Simulation summary

HfSbS [C2/m, no. 12] was studied in r2SCAN, where its avg. Bader charge (Hf) equals 1.88 e, its avg. Bader charge (Sb) equals -0.71 e and its avg. Bader charge (S) equals -1.17 e.
Within r2SCAN, YScAu [Pnma, no. 62] is found to have a volume of 24 Å3/atom.
RaAl2O4 [P6322] was studied in r2SCAN, where its computed smallest direct gap including spin–orbit coupling (SOC) equals 4.44 eV.
KAlGeSe3 [P21/m, no. 11] was studied in r²SCAN+rVV10, where its nearest-neighbour Ge–Se distance equals 2.43 Å, its nearest-neighbour Al–Se distance equals 2.51 Å and its nearest-neighbour K–Se distance equals 3.26 Å.
MgPt2Cu [P4/mmm, no. 123] was studied in r2SCAN, where its real permittivity ε′ at 633 nm equals -6.2 and its imaginary part of the dielectric function at 633 nm equals 19.
Within r2SCAN, Ac2(CN2)S2 [C2/m, no. 12] is found to have a nearest-neighbour C–N distance of 1.23 Å, a nearest-neighbour Ac–N distance of 2.77 Å and a nearest-neighbour Ac–S distance of 2.98 Å.
LaIrCuIn5 [Imm2, no. 44] was studied in r2SCAN, where its ε″ (interband, 0.5 eV) equals 46, its ε″ (interband, 0.75 eV) equals 40, its ε″ (interband, 1 eV) equals 45, its ε″ (interband, 1.25 eV) equals 38, its ε″ (interband, 1.5 eV) equals 30 and its ε″ (interband, 2 eV) equals 23.
Ni2IrZn8 [Cmmm, no. 65] was studied in r2SCAN, where its width of the hyperbolic region equals 0.00 eV and its average imaginary part of the interband relative permittivity (800–2500 nm) equals 38.
Within r2SCAN, Pd3Bi2Sb [Cmcm, no. 63] is found to have a resistivity–mean free path product along the worst axis of 13.9 ×10⁻¹⁶ Ω m².
Within r2SCAN, La2CoCu3Ge4 [P-4m2, no. 115] is found to have a nearest-neighbour Cu–Ge distance of 2.46 Å, a nearest-neighbour Co–Ge distance of 2.47 Å and a nearest-neighbour La–Ge distance of 3.23 Å.
CIF3 [Cmce, no. 64] was studied in r²SCAN + spin-orbit coupling, where its spin splitting of the valence band equals 0.00 meV, its spin-splitting parameter α of the valence band equals 0.00 eV Å, its conduction-band spin splitting equals 0.00 meV and its spin-splitting parameter α of the conduction band equals 0.00 eV Å.
CdSiO3 [C2/c, no. 15] was studied in r2SCAN, where its electron effective mass me* at 30° from the (001) normal equals 0.35 mₑ, its electron effective mass along [010] equals 0.41 mₑ and its electron m* at 5° relative to [10−1] equals 0.44 mₑ.
Within r2SCAN, Sr2Au6Si [Fm-3m, no. 225] is found to have a real permittivity ε′ at 633 nm of -0.78 and an imaginary part of the dielectric function at 633 nm of 15.
Within r²SCAN+U shifted to the HSE06 gap, Li2PbNiO4 [Imma, no. 74] is found to have a refractive index at 589 nm for light polarized along a of 2.11, an index of refraction for b-polarized light (589 nm) of 2.12 and a nc(589 nm) of 2.20.
ordered Sr0.5Ca0.5SiP2 [I-4, no. 82] was studied in r2SCAN, where its conduction-band effective mass parallel to the ab plane equals 0.72 mₑ and its me*[001] equals 0.79 mₑ.
Fr5NbO4F2 [Amm2] was studied in r²SCAN + spin-orbit coupling, where its r2SCAN+SOC band gap equals 3.68 eV.